Compound  Space group  Functional  Remark  Magnetization M [Bohr magnetons per atom]
H4P2Sr3  R-3m  r2SCAN+rVV10  -  0.0
Al10Na2NiO17  R3m  DFT-r2SCAN  -  0.0
Br3ErTb  Pbam  r2SCAN+rVV10  4f moments left out  0.0
Re5GeB2  I4/mcm  DFT-r2SCAN  -  0.0
LiN32Ni15Th16  I4/m  DFT-r2SCAN  -  0.0
S2Sb  C2/m  r2SCAN+D4  -  0.0
CuO3ScZn  R3m  DFT-r2SCAN  -  0.0
KLaTe4Th2  R-3m  DFT-PBEsol  -  0.0
Bi8In3IrTa4O27S  P1  DFT-HSE06  -  0.0
Ba5O24Ru6  P-1  DFT-r2SCAN  the magnetic order is undecided  0.2
Al2B2BaO7  R32  DFT-r2SCAN  -  0.0
LiMg22Tb6  R3m  DFT-r2SCAN  4f moments left out  0.0
GeHf3  I-4  DFT-r2SCAN  -  0.0
AlBO3  Pnma  DFT-r2SCAN  -  0.0
Cu2Zn3Br8  P-4  r2SCAN+rVV10  -  0.0
LaN5NbTi3  Pmm2  DFT-r2SCAN  -  0.0
ScWC2  R-3m  DFT-r2SCAN  -  0.0
Ir4NaSi4Y  P4/mmm  DFT-r2SCAN  -  0.0
AsGaO4  I-4  DFT-r2SCAN  -  0.0
MoO7V2  P213  r2SCAN+U  -  0.2
Al6GaSb7  R3  r2SCAN+rVV10  -  0.0
Co2GaGe  Pmn21  DFT-r2SCAN  -  0.0
AsInO6Si  P-31c  DFT-r2SCAN  -  0.0
PdSe  P42/mmc  r2SCAN+rVV10  -  0.0
AlPt4Sn3Te4  P1  r2SCAN+rVV10  -  0.0
Ag7Ga7GdHg16LiS32  P-42m  DFT-r2SCAN  the magnetic order is undecided  0.1
LiIn5Se8  R-3m  DFT-r2SCAN  -  0.0
Co9Ge  P21/m  DFT-r2SCAN  -  1.5
AlSbTe2Zn2  Cc  r2SCAN+rVV10  -  0.0
Ga16GeO40Sn7  Pmm2  r2SCANh  -  0.0
Ag8Al15Cu8S32Tc  P-4  DFT-r2SCAN  -  0.0
Ir3NiW4  Amm2  DFT-r2SCAN  -  0.0